DFT results

the gas-phase ligand exchange TiH3Br + BH3 → TiH4 + BH2Br was studied in collision-limit rate theory on ωB97M-V//ωB97X-D3(BJ) (remark: not checked against measurements; no saddle was found, and the real rate may be far lower; the pair may be trapped as a complex), where its log10 of an upper bound on the rate constant in cm³ molecule⁻¹ s⁻¹ (100 °C, high-pressure limit) equals -26.0, its log10 of an upper bound on the rate constant in cm³ molecule⁻¹ s⁻¹ (200 °C, high-pressure limit) equals -22.5, its log10 of an upper bound on the rate constant in cm³ molecule⁻¹ s⁻¹ (300 °C, high-pressure limit) equals -20.1 and its log10 of an upper bound on the rate constant in cm³ molecule⁻¹ s⁻¹ (400 °C, high-pressure limit) equals -18.5.